orthorhombic tin monoxide (SnO) [Pca2<sub>1</sub>, orthorhombic] / r2SCAN+rVV10 shifted to the HSE06 gap / long-wavelength refractive index: 2.45 / ion-clamped dielectric constant: 6.01 / refractive index at 589 nm: 2.67 / Δn (long-wavelength limit): 0.064 / refractive-index anisotropy at 589 nm: 0.085 / energy at which direct absorption first reaches 1 per micrometre: 2.77 eV; vs measured: SnO (P4/nmm): refractive index = 2.78 (at 589 nm)
NH4FrF2 [Pnma] / r2SCAN shifted to the HSE06 gap / long-wavelength refractive index: 1.50 / ion-clamped dielectric constant: 2.24 / refractive index at 589 nm: 1.51 / Δn (long-wavelength limit): 0.012 / refractive-index anisotropy at 589 nm: 0.013 / ν<sub>d</sub>: 80
trigonal copper(I) hexafluoroarsenate (CuAsF<sub>6</sub>) [P-31c, trigonal] / r2SCAN shifted to the HSE06 gap / long-wavelength refractive index: 1.89 / ion-clamped dielectric constant: 3.56 / refractive index at 589 nm: 2.10 / Δn (long-wavelength limit): 0.104 / refractive-index anisotropy at 589 nm: 0.331 / energy at which direct absorption first reaches 1 per micrometre: 1.63 eV
monoclinic K<sub>3</sub>Np<sub>2</sub>PuSe<sub>6</sub> [C2/m, monoclinic] / r2SCAN+rVV10 shifted to the HSE06 gap / long-wavelength refractive index: 2.40 / ion-clamped dielectric constant: 5.77 / refractive index at 589 nm: 2.51 / Δn (long-wavelength limit): 0.421 / refractive-index anisotropy at 589 nm: 0.630 / energy at which direct absorption first reaches 1 per micrometre: 1.77 eV
monoclinic RbMnF<sub>4</sub> [P2<sub>1</sub>/c, monoclinic] / r2SCAN+U shifted to the HSE06 gap / long-wavelength refractive index: 1.55 / ion-clamped dielectric constant: 2.40 / refractive index at 589 nm: 1.57 / Δn (long-wavelength limit): 0.028 / refractive-index anisotropy at 589 nm: 0.023 / ν<sub>d</sub>: 25
LaCrO3 [R-3c] / r2SCAN+U shifted to the HSE06 gap / long-wavelength refractive index: 2.17 / ion-clamped dielectric constant: 4.72 / refractive index at 589 nm: 2.22 / Δn (long-wavelength limit): 0.041 / refractive-index anisotropy at 589 nm: 0.043 / ν<sub>d</sub>: 35
MgNi3(P2O7)2 [P21/c] / r2SCAN+U shifted to the HSE06 gap / long-wavelength refractive index: 1.72 / ion-clamped dielectric constant: 2.94 / refractive index at 589 nm: 1.73 / Δn (long-wavelength limit): 0.010 / refractive-index anisotropy at 589 nm: 0.012 / ν<sub>d</sub>: 64
K3YSb2Te6 [C2/m] / r2SCAN+rVV10 shifted to the HSE06 gap / long-wavelength refractive index: 3.19 / ion-clamped dielectric constant: 10.1 / refractive index at 589 nm: 5.44 / Δn (long-wavelength limit): 0.471 / refractive-index anisotropy at 589 nm: 2.746 / energy at which direct absorption first reaches 1 per micrometre: 2.07 eV
hexagonal NaAs<sub>4</sub>O<sub>6</sub>At [P6/mmm, hexagonal] / r2SCAN+rVV10 shifted to the HSE06 gap / long-wavelength refractive index: 2.14 / ion-clamped dielectric constant: 4.56 / refractive index at 589 nm: 2.24 / Δn (long-wavelength limit): 0.164 / refractive-index anisotropy at 589 nm: 0.202 / ν<sub>d</sub>: 15
C16H30Al2N2O2 [P-1] / r2SCAN+rVV10 shifted to the HSE06 gap / long-wavelength refractive index: 1.68 / ion-clamped dielectric constant: 2.83 / refractive index at 589 nm: 1.73 / Δn (long-wavelength limit): 0.234 / refractive-index anisotropy at 589 nm: 0.297 / ν<sub>d</sub>: 19
CsGaH3 [P-1] / r2SCAN shifted to the HSE06 gap / long-wavelength refractive index: 1.81 / ion-clamped dielectric constant: 3.27 / refractive index at 589 nm: 1.86 / Δn (long-wavelength limit): 0.096 / refractive-index anisotropy at 589 nm: 0.118 / ν<sub>d</sub>: 20
TlPdRhF6 [P312] / r2SCAN shifted to the HSE06 gap / long-wavelength refractive index: 1.72 / ion-clamped dielectric constant: 2.96 / refractive index at 589 nm: 1.77 / Δn (long-wavelength limit): 0.048 / refractive-index anisotropy at 589 nm: 0.061 / ν<sub>d</sub>: 15
AgScS2 [P-3m1] / r2SCAN shifted to the HSE06 gap / long-wavelength refractive index: 2.81 / ion-clamped dielectric constant: 7.91 / refractive index at 589 nm: 3.21 / Δn (long-wavelength limit): 0.064 / refractive-index anisotropy at 589 nm: 0.172 / energy at which direct absorption first reaches 1 per micrometre: 2.34 eV
monoclinic CaGeSe<sub>2</sub> [Pm, monoclinic] / r2SCAN+rVV10 shifted to the HSE06 gap / long-wavelength refractive index: 3.29 / ion-clamped dielectric constant: 10.8 / refractive index at 589 nm: 3.80 / Δn (long-wavelength limit): 0.501 / refractive-index anisotropy at 589 nm: 0.411 / energy at which direct absorption first reaches 1 per micrometre: 1.15 eV
trigonal CsNaTcI<sub>6</sub> [P312, trigonal] / r2SCAN+rVV10 shifted to the HSE06 gap / long-wavelength refractive index: 2.08 / ion-clamped dielectric constant: 4.33 / refractive index at 589 nm: 2.45 / Δn (long-wavelength limit): 0.035 / refractive-index anisotropy at 589 nm: 0.190 / energy at which direct absorption first reaches 1 per micrometre: 2.26 eV
hexagonal MoTeSe [P6<sub>3</sub>mc, hexagonal] / r2SCAN+rVV10 shifted to the HSE06 gap / long-wavelength refractive index: 3.78 / ion-clamped dielectric constant: 14.3 / refractive index at 589 nm: 4.84 / Δn (long-wavelength limit): 0.795 / refractive-index anisotropy at 589 nm: 1.317 / energy at which direct absorption first reaches 1 per micrometre: 1.63 eV
rhombohedral ordered Mg<sub>0.5</sub>Hg<sub>0.5</sub>Te [R3m, rhombohedral] / r2SCAN+rVV10 shifted to the HSE06 gap / long-wavelength refractive index: 2.82 / ion-clamped dielectric constant: 7.94 / refractive index at 589 nm: 3.04 / Δn (long-wavelength limit): 0.122 / refractive-index anisotropy at 589 nm: 0.006 / energy at which direct absorption first reaches 1 per micrometre: 1.06 eV
RbNaSO4 [P31c] / r2SCAN shifted to the HSE06 gap / long-wavelength refractive index: 1.48 / ion-clamped dielectric constant: 2.19 / refractive index at 589 nm: 1.49 / Δn (long-wavelength limit): 0.001 / refractive-index anisotropy at 589 nm: 0.001 / ν<sub>d</sub>: 81
monoclinic C<sub>12</sub>H<sub>8</sub>CdN<sub>4</sub>O<sub>2</sub> [P2<sub>1</sub>/c, monoclinic] / r2SCAN+rVV10 shifted to the HSE06 gap / long-wavelength refractive index: 1.86 / ion-clamped dielectric constant: 3.46 / refractive index at 589 nm: 1.97 / Δn (long-wavelength limit): 0.419 / refractive-index anisotropy at 589 nm: 0.527 / ν<sub>d</sub>: 7.4
monoclinic NaSr<sub>2</sub>CeS<sub>4</sub> [P2/m, monoclinic] / r2SCAN+rVV10 shifted to the HSE06 gap / long-wavelength refractive index: 2.02 / ion-clamped dielectric constant: 4.10 / refractive index at 589 nm: 2.08 / Δn (long-wavelength limit): 0.061 / refractive-index anisotropy at 589 nm: 0.070 / energy at which direct absorption first reaches 1 per micrometre: 4.38 eV
orthorhombic Tl<sub>5</sub>NbS<sub>4</sub>Cl<sub>2</sub> [Amm2, orthorhombic] / r2SCAN+rVV10 shifted to the HSE06 gap / long-wavelength refractive index: 2.46 / ion-clamped dielectric constant: 6.08 / refractive index at 589 nm: 2.69 / Δn (long-wavelength limit): 0.139 / refractive-index anisotropy at 589 nm: 0.204 / energy at which direct absorption first reaches 1 per micrometre: 2.64 eV
CsSrCrO4 [P21/m] / r2SCAN+U shifted to the HSE06 gap / long-wavelength refractive index: 1.77 / ion-clamped dielectric constant: 3.13 / refractive index at 589 nm: 1.81 / Δn (long-wavelength limit): 0.041 / refractive-index anisotropy at 589 nm: 0.033 / energy at which direct absorption first reaches 1 per micrometre: 2.52 eV
orthorhombic Rb<sub>3</sub>FeS<sub>3</sub> [Cmce, orthorhombic] / r2SCAN+rVV10 shifted to the HSE06 gap / long-wavelength refractive index: 1.98 / ion-clamped dielectric constant: 3.92 / refractive index at 589 nm: 2.10 / Δn (long-wavelength limit): 0.105 / refractive-index anisotropy at 589 nm: 0.150 / ν<sub>d</sub>: 8.1
tetragonal Ta<sub>2</sub>Rh<sub>2</sub>InSb [I-42d, tetragonal] / r2SCAN shifted to the HSE06 gap / long-wavelength refractive index: 4.17 / ion-clamped dielectric constant: 17.4 / refractive index at 589 nm: 5.59 / Δn (long-wavelength limit): 0.008 / refractive-index anisotropy at 589 nm: 0.095 / energy at which direct absorption first reaches 1 per micrometre: 1.60 eV